formula  space group  theory  result
Ag$_4$Au$_3$Ga  #71  r²SCAN  plasma frequency 7.62 eV; rms Fermi velocity ⟨v_F²⟩^(1/2) 11.7 ×10⁵ m/s; resistivity–mean free path product (ρλ) 10.1 ×10⁻¹⁶ Ω m²; minimum plasma frequency 7.12 eV; maximum Drude plasma frequency 8.09 eV; ρλ product along the best axis 9.03 ×10⁻¹⁶ Ω m²
BaRh$_2$GaP  #107  r²SCAN  plasma frequency 3.00 eV; rms Fermi velocity ⟨v_F²⟩^(1/2) 5.79 ×10⁵ m/s; resistivity–mean free path product (ρλ) 32.6 ×10⁻¹⁶ Ω m²; minimum plasma frequency 2.58 eV; maximum Drude plasma frequency 3.70 eV; ρλ product along the best axis 24.5 ×10⁻¹⁶ Ω m²
Cu2ZnAl  P4/mmm  r²SCAN  plasma frequency 8.13 eV; rms Fermi velocity ⟨v_F²⟩^(1/2) 13.5 ×10⁵ m/s; resistivity–mean free path product (ρλ) 10.2 ×10⁻¹⁶ Ω m²; minimum plasma frequency 8.05 eV; maximum Drude plasma frequency 8.17 eV; ρλ product along the best axis 10.0 ×10⁻¹⁶ Ω m²
La$_3$Au$_9$Sn$_2$  #71  r²SCAN  plasma frequency 3.46 eV; rms Fermi velocity ⟨v_F²⟩^(1/2) 4.85 ×10⁵ m/s; resistivity–mean free path product (ρλ) 21.2 ×10⁻¹⁶ Ω m²; minimum plasma frequency 2.86 eV; maximum Drude plasma frequency 4.19 eV; ρλ product along the best axis 15.0 ×10⁻¹⁶ Ω m²
ZrTaB3  Cmcm  r²SCAN  plasma frequency 4.19 eV; rms Fermi velocity ⟨v_F²⟩^(1/2) 7.19 ×10⁵ m/s; resistivity–mean free path product (ρλ) 21.2 ×10⁻¹⁶ Ω m²; minimum plasma frequency 3.88 eV; maximum Drude plasma frequency 4.65 eV; ρλ product along the best axis 17.1 ×10⁻¹⁶ Ω m²
HfRh$_2$  #65  r²SCAN  plasma frequency 4.59 eV; rms Fermi velocity ⟨v_F²⟩^(1/2) 4.66 ×10⁵ m/s; resistivity–mean free path product (ρλ) 11.8 ×10⁻¹⁶ Ω m²; minimum plasma frequency 3.19 eV; maximum Drude plasma frequency 5.43 eV; ρλ product along the best axis 8.72 ×10⁻¹⁶ Ω m²
NaCu3Ru4O12  Im-3  r2SCAN+U  plasma frequency 2.68 eV; rms Fermi velocity ⟨v_F²⟩^(1/2) 3.35 ×10⁵ m/s; resistivity–mean free path product (ρλ) 23.8 ×10⁻¹⁶ Ω m²; spin polarization of the current -100 %
Ca$_2$Mg$_3$Au$_9$  #21  r²SCAN  plasma frequency 4.94 eV; rms Fermi velocity ⟨v_F²⟩^(1/2) 8.93 ×10⁵ m/s; resistivity–mean free path product (ρλ) 18.9 ×10⁻¹⁶ Ω m²; minimum plasma frequency 4.68 eV; maximum Drude plasma frequency 5.17 eV; ρλ product along the best axis 17.2 ×10⁻¹⁶ Ω m²
Mn7C3  Pnma  r²SCAN  plasma frequency 1.48 eV; rms Fermi velocity ⟨v_F²⟩^(1/2) 1.29 ×10⁵ m/s; resistivity–mean free path product (ρλ) 30.8 ×10⁻¹⁶ Ω m²; minimum plasma frequency 1.13 eV; maximum Drude plasma frequency 1.85 eV; ρλ product along the best axis 21.8 ×10⁻¹⁶ Ω m²
Li$_2$V$_6$O$_{15}$  #12  r2SCAN+U  plasma frequency 1.07 eV; rms Fermi velocity ⟨v_F²⟩^(1/2) 2.02 ×10⁵ m/s; resistivity–mean free path product (ρλ) 92.1 ×10⁻¹⁶ Ω m²; minimum plasma frequency 0.16 eV; maximum Drude plasma frequency 1.83 eV; ρλ product along the best axis 32.3 ×10⁻¹⁶ Ω m²
Sc$_6$Sb$_3$As$_2$Te  #12  r²SCAN  plasma frequency 2.95 eV; rms Fermi velocity ⟨v_F²⟩^(1/2) 5.79 ×10⁵ m/s; resistivity–mean free path product (ρλ) 33.9 ×10⁻¹⁶ Ω m²; minimum plasma frequency 2.54 eV; maximum Drude plasma frequency 3.25 eV; ρλ product along the best axis 28.9 ×10⁻¹⁶ Ω m²
Hf$_3$Zr$_3$GeSb$_2$  #189  r²SCAN  plasma frequency 1.78 eV; rms Fermi velocity ⟨v_F²⟩^(1/2) 2.83 ×10⁵ m/s; resistivity–mean free path product (ρλ) 48.1 ×10⁻¹⁶ Ω m²; minimum plasma frequency 1.74 eV; maximum Drude plasma frequency 1.86 eV; ρλ product along the best axis 45.0 ×10⁻¹⁶ Ω m²